DFT results

With GGA-PBE, we obtain for a 2D slab of Janus PtSSe (P3m1, no. 156) (4-layer) (remark: doubtful) a work function φ of 5.62 eV.
Calculations on Cu₄NbTi (110) (Amm2, no. 38) (7.7 Å thick) with WC yield a calculated energy band gap of 0.00 eV.
Calculations on a 2D slab of SnPbBr₆ (R3, no. 146) (number of layers: 1) with PET-OMAD-S+D3(BJ) (machine-learned potential) yield a cleavage energy Ecl of 0.28 J m⁻².
With MEAM (force field), we obtain for a neutral Pd interstitial in Pd (Fm-3m) (27-atom cell, from the pure elements) a formation enthalpy of 7.10 eV.